DFT results

Ge at the bcc Mo Σ5 (210)[001] symmetric tilt GB, Γ = 1/0.89 atoms/nm²
functional: r2SCAN
remark: this method missed its lab check
segregation energy from a substitutional site in bulk Mo (negative if bound) (most stable site): -1.11 eV

S at the Mo(110)/TiN(111) coincidence interface with N-terminated TiN, solute replacing the most compressed Mo atom, one per 0.98 nm², 14:13 surface-cell coincidence, 0.8° rotation, strain on TiN 0.2% and -2.7%
functional: r2SCAN
remark: not checked against measurements; an idealized interface, with no sites tried inside the TiN
segregation energy from a substitutional site in bulk Mo (negative if bound): -0.36 eV